Task: estimate the r2SCAN result for barium disilicide [P6/mmm, hexagonal].
Answer: lowest ω_opt(Γ) (< 0 if imaginary) -90.75 cm-1